crystal, space group, system, theory, E_f [eV atom⁻¹]
Ca-Al-Sn compound CaAl9Sn5, No. 143, -, r2SCAN meta-GGA, 0.03
K3BN2, No. 194, no spin, r2SCAN meta-GGA, -0.57